With transition-state theory on optB88-vdW//r²SCAN+rVV10, we obtain for MoO2Cl2 adsorbed on a full inhibitor layer of aniline (bound by aniline → C6H6N* + ½ H2; 3.9 per nm²), less one molecule per cell, on bare cubic TaN(100), distorted (1.54 nm² cell) (remark: not checked against measurements; its electronic state is in doubt; the ideal slab's distortion is peculiar to this cell; with estimated vibrations) a k_B T² d ln k_des/dT for molecular desorption at 400 °C of 5.35 eV, a log10 of the molecular desorption rate constant in s⁻¹ at 250 °C of -31.7, a log10 of the molecular desorption rate constant in s⁻¹ at 400 °C of -20.2 and a log10 of the molecular desorption rate constant in s⁻¹ at 550 °C of -13.0.
With transition-state theory on rev-vdW-DF2//r²SCAN+rVV10, we obtain for the reaction Hf(NO3)4 → Hf(NO3)3* + NO3* at a full inhibitor layer of (dimethylamino)trimethylsilane (bound by SiMe3(NMe2) + H* → SiC3H9* + C2H7N; 2.5 per nm²), less one molecule per cell, on amorphous HfO₂ with 6.7 OH/nm² (1.19 nm² slab cell, gas phase at 10 Pa) (remark: not checked against measurements; one patch of a glass that a learned potential made; with estimated vibrations) an Arrhenius activation energy of the reaction from the adsorbed state at 250 °C of 0.30 eV, a log10 of the surface reaction rate constant relative to the adsorbed state, k in s⁻¹, T = 250 °C of 10.2, a log10 of the reverse rate constant in s⁻¹ at 250 °C of 9.1 and a log10(r_fwd / s⁻¹) per site at 250 °C, reverse reaction neglected of 4.0.
With transition-state theory on r²SCAN+rVV10, we obtain for the reaction Ru(EtCp)* + H2 → RuH(EtCp)* + H* (with that H on an atom that held the fragment) on amorphous MoO3 with 4.1 OH per nm² (a model of molybdenum's native oxide), carrying the product of O-H* + Ru(EtCp)(NC4H4) → O-Ru(EtCp)* + pyrrole (1.46 nm² slab cell, gas phase at 10 Pa) (remark: not checked against measurements; from a constrained structure, not a true saddle; one patch of a glass that a learned potential made; the precursor's own reaction is doubtful; with estimated vibrations) an Arrhenius activation energy of the reaction from the adsorbed state at 250 °C of 0.81 eV, a log10(A / s⁻¹) for the reaction from the adsorbed state at 250 °C of 10.9, a log10 of the surface reaction rate constant relative to the adsorbed state, k in s⁻¹, T = 250 °C of 3.2, a log10 of the reverse rate constant in s⁻¹ at 250 °C of 4.1 and a log10(r_fwd / s⁻¹) per site at 250 °C, reverse reaction neglected of -4.2.
Calculations on the reaction Ru(tmm)(CO)3 → C7H5O3Ru* + H* (by C-H scission; Ru(tmm)(CO)3 = tricarbonyl(trimethylenemethane)ruthenium) at a full inhibitor layer of 3-hexyne (bound by hexyne → C6H9* + ½ H2; 3.0 per nm²), less one molecule per cell, on bare Pt(111) (1.67 nm² cell, gas at 10 Pa) with transition-state theory on optB88-vdW//r²SCAN+rVV10 (remark: not checked against measurements; with estimated vibrations) yield an Arrhenius activation energy of the reaction from the adsorbed state at 250 °C of 0.51 eV, a log10 of the surface reaction rate constant relative to the adsorbed state, k in s⁻¹, T = 250 °C of 8.2, a log10 of the reverse rate constant in s⁻¹ at 250 °C of 9.2 and a decadic logarithm of the reaction probability per incident molecule at 250 °C of -9.3.